DFT results

Task: estimate the r2SCAN+rVV10 result for Cs2TeSeS in Cc.
Answer: net moment 0.00 μB/atom

Q: What does r2SCAN+rVV10 give for Cs5Na4Bi in P4/m (remark: the magnetic order is undecided)?
A: The net moment is 0.19 μB/atom.